First-principles data

Calculations on a Ga atom (bonded to 4 O; 2.97 Å from the defect) at an O vacancy holding one H (charge +1; as H on metal; the missing O was bonded to 2 In and 1 Zn; nearest metals Zn at 2.1 Å, In at 2.1 Å, In at 2.1 Å, Ga at 3.0 Å and Zn at 3.5 Å) in a-InGaZnO<sub>4</sub> obtained at a quenching rate of 3 K ps⁻¹ with LAK on r2SCAN geometries (remark: such values missed their lab check; a learned potential made the glass; the sign means little, as η is near 1) yield a quadrupole interaction constant C_Q of the ⁷¹Ga nucleus of -18.6 MHz.